DFT (r2SCAN) run on Y2Sc3AlIn2N8 (Pmm2) (remark: doubtful: the cell and its end members may not have kept one structure) finished: ΔH_mix relative to Y2Sc3In3N8 (Pmm2) and Y2Sc3Al3N8 (Pmm2) = 5.464 meV per atom